| Crystal | System | Method | Remark | Result |
|---|---|---|---|---|
| initially bare 4H-SiC(11-20), after adsorbing 11.2 H per nm² | reaction 1/2 H2(g) → H(surface), 1.07 nm² cell | rev-vdW-DF2//r2SCAN+rVV10 | r2SCAN+rVV10 missed its lab check on metals | mean differential reaction energy over the range from zero to this coverage -1.21 eV; mean reaction energy between 7.5 nm⁻² and this coverage -1.22 eV |
| Ge(111) with one H on every top Ge atom after H→F exchange of 0.8 per nm² | reaction H(surface) + 1/2 F2(g) → F(surface) + 1/2 H2(g), lateral cell area of 1.25 nm² | r2SCAN+rVV10 | this method missed its lab check on metals | mean differential reaction energy over the range from zero to this coverage -3.23 eV |